| compound | system | theory | remark | result |
|---|---|---|---|---|
| α-cristobalite SiO<sub>2</sub>(101) slab with 4.9 surface NH<sub>2</sub> sites per nm² | reaction N-H* + SiH3(NiPr2) → N-SiH3* + HNiPr2 (first ligand exchange), computational cell spanning 1.63 nm^2 | transition-state theory on HSE06-D3(BJ)//r²SCAN+rVV10 with a CCSD(T) cluster correction | r2SCAN+rVV10 missed its lab check on barriers; the surface is metastable, as it has a lower form | log10 k for the surface reaction of the adsorbed reactant (k in s⁻¹, 100 °C) -6.3; log10 k for the surface reaction of the adsorbed reactant (k in s⁻¹, 200 °C) -2.5; log10 k for the surface reaction of the adsorbed reactant (k in s⁻¹, 300 °C) 0.0; log10 k for the surface reaction of the adsorbed reactant (k in s⁻¹, 400 °C) 1.8 |
| gas-phase dissociation InMe(OSiMe3) → InMe + OSiMe3 | - | PBE0-D3(BJ)//ωB97X-D3(BJ) | not checked against measurements | bond strength (BDE, 0 K) 2.60 eV |
| cleavage reaction N<sub>2</sub>H<sub>4</sub>(a) → 2 NH<sub>2</sub>(a) on the NH-covered Mo(110) facet (12.5 NH per square nanometre) | periodic surface cell of 1.12 square nanometres | optB88-vdW//rev-vdW-DF2 | not checked against measurements | Δ<sub>r</sub>E for separately adsorbed species -2.37 eV |
| amorphous In-Ga-Zn oxide (In:Ga:Zn = 3:1:2) | Zn atom (neighbours O at 1.95, 1.96 and 1.96 Å; nearest metal Ga at 2.89 Å; 1.72 Å from the defect) at an O vacancy holding one H (charge 0; as H on metal; the missing O was bonded to 3 In and 1 Ga; nearest metals Zn at 1.7 Å, Ga at 1.8 Å, In at 2.5 Å, Zn at 2.9 Å and Zn at 3.5 Å) | HSE06 on r²SCAN geometries | not checked against measurements; a learned potential made the glass; the isotropic part lacks core polarization; this form is never the stable one in HSE06 | a<sub>iso</sub>(⁶⁷Zn) 164 MHz; ⁶⁷Zn HFC tensor principal value of least magnitude 155 MHz; principal value of A(⁶⁷Zn) with the second-largest magnitude 156 MHz; largest-magnitude principal component of the zinc-67 hyperfine interaction 181 MHz |
| formation of NH<sub>2</sub>* and H* from NH<sub>3</sub>* on the Ir(111) slab with EtCp preadsorbed at a surface density of 1.2 nm⁻² | periodic surface cell of 1.61 square nanometres | RPBE//rev-vdW-DF2 | not checked against measurements | Δ<sub>r</sub>E for separately adsorbed species 0.52 eV |
| CH<sub>4</sub> adsorbate on β-phase Si<sub>3</sub>N<sub>4</sub>(0001) with 6.0 F and 6.0 NH per nm² | molecularly adsorbed at 0.67 per nm² | r²SCAN+rVV10 | not checked against measurements | E<sub>ads</sub> (negative for stable adsorption) -0.19 eV |
| freestanding (001)-oriented HfO<sub>2</sub> thin film 6 cation layers thick, cut from the ferroelectric orthorhombic Pca2_1 phase | c as polar axis, positive polar surface functionalized with OH⁻ and negative one with H⁺, areal density 1 per 26 Å² each | HSE06 on r²SCAN+rVV10 geometries | not checked against measurements; sensitive to the arrangement of H; the k-mesh can miss a band edge | electron affinity from the bulk CBM at the positive polar surface 1.50 eV; electron affinity from the bulk CBM at the negative polar surface 1.33 eV |
| surface reaction MoO<sub>2</sub>(NH)Br<sub>2</sub>(ads) → MoO<sub>2</sub>Br<sub>2</sub>(ads) + NH(ads) on Mo/N-terminated β-Mo<sub>2</sub>N(001) | - | RPBE//rev-vdW-DF2 | - | reaction barrier measured from the adsorbed reactant 1.26 eV |